Simulation summary

Formula & Space group & Theory & Remark & Magnetic moment [μB per atom] & experimental value \\
\hline
Pd₅Pt₄Bi & I4/mmm, #139 & r2SCAN meta-GGA & the magnetic order is undecided & 0.1 & - \\
CoSn & P6₃/mmc, #194 & r2SCAN meta-GGA & the magnetic order is undecided & 0.0 & - \\
Li₄Fe₃Cr₃V₂O₁₆ & P1̄, #2 & r²SCAN+U & - & 0.0 & - \\
LiNiSn & P2₁/m, #11 & r2SCAN meta-GGA & - & 0.0 & - \\
MgNi₂Ge & Pnma, #62 & r2SCAN meta-GGA & - & 0.0 & - \\
Ca₂Hf₃O₈ & P1̄, #2 & HSE06 hybrid DFT & - & 0.0 & - \\
Sr₃La₄O₃ & I4/mmm, #139 & r²SCAN+rVV10 & the magnetic order is undecided & 0.1 & - \\
Bi2NiO6 & P312 & r²SCAN+U & - & 0.0 & - \\
rhombohedral bismuth iron oxide & R3c, #161 & r2SCAN meta-GGA & - & 0.0 & BiFeO3 (perovskite): saturation moment per atom = 0.01 μB (in a saturating field, 5 K, weak ferromagnetism of canted antiferromagnet, epitaxial film, SQUID magnetometry) \\
Mg₂Zn₂Ti₃O₁₀ & C2/c, #15 & HSE06 hybrid DFT & - & 0.0 & - \\
Sc2Nb3Si4 & Cmcm & r2SCAN meta-GGA & - & 0.0 & - \\
BaCo₂B₂ & I4/mmm, #139 & r2SCAN meta-GGA & - & 0.0 & - \\
Hf8B4O3 & R-3m & r2SCAN meta-GGA & - & 0.0 & - \\
La3GeC & Pnma & r2SCAN meta-GGA & - & 0.0 & - \\
La₂PdGa & P2₁/m, #11 & r2SCAN meta-GGA & - & 0.0 & - \\
Pt4Cu4Al & I4/mmm & r2SCAN meta-GGA & - & 0.0 & - \\